Calculated properties

According to r2SCAN, Y₂Pd₃Zn (space group P6₃/mmc) has an yttrium 4d occupation number per atom of 2.1, an E_F-referenced center of mass of the occupied Y 4d partial DOS of -2.50 eV, a palladium 4d occupation number per atom of 9.3, an E_F-referenced center of mass of the occupied Pd 4d partial DOS of -3.45 eV, a zinc 3d occupation number per atom of 10 and an E_F-referenced center of mass of the occupied Zn 3d partial DOS of -7.42 eV.
According to r2SCAN, YMnIrGe₂ (space group I4̄m2) has an yttrium 4d occupation number per atom of 2.2, an E_F-referenced center of mass of the occupied Y 4d partial DOS of -2.82 eV, a manganese 3d occupation number per atom of 5.6, an E_F-referenced center of mass of the occupied Mn 3d partial DOS of -3.10 eV, an iridium 5d occupation number per atom of 8.1 and an E_F-referenced center of mass of the occupied Ir 5d partial DOS of -3.24 eV.